We ran the mean of r2SCAN and BEEF-vdW on O2 on Os(0001) subjected to -1.25% strain in the presence of 3/4 ML of O adatoms and found that its O2 dissociation barrier is 0.80 eV, its O2 dissociative adsorption energy is -2.10 eV and its work function before O2 arrives is 6.21 eV.